- YRu2Sb2 in I4/mmm: HSE06 C$_{33}$ 220.4 GPa, C$_{44}$ 46.03 GPa, Poisson's ratio (Voigt–Reuss–Hill average) 0.323, polycrystalline P-wave velocity 4.930 km/s, transverse sound velocity v$_t$ of the polycrystalline aggregate 2.524 km/s, Debye temperature derived from elastic moduli 306.9 K
- Zr3S2Se3Te in P3m1: rVV10 C$_{33}$ 43.73 GPa, C$_{44}$ 10.52 GPa, Poisson's ratio (Voigt–Reuss–Hill average) 0.246
- Hf$_2$RuTi$_2$ in #166: PBEsol C$_{33}$ 254.2 GPa, C$_{44}$ 75.09 GPa, Poisson's ratio (Voigt–Reuss–Hill average) 0.279, polycrystalline P-wave velocity 4.809 km/s, transverse sound velocity v$_t$ of the polycrystalline aggregate 2.661 km/s, Debye temperature derived from elastic moduli 339.9 K
- Nb$_2$Rh$_3$V in #123: PBEsol C$_{33}$ 395.6 GPa, C$_{44}$ 120.7 GPa, Poisson's ratio (Voigt–Reuss–Hill average) 0.334, polycrystalline P-wave velocity 5.987 km/s, transverse sound velocity v$_t$ of the polycrystalline aggregate 2.988 km/s, Debye temperature derived from elastic moduli 408.4 K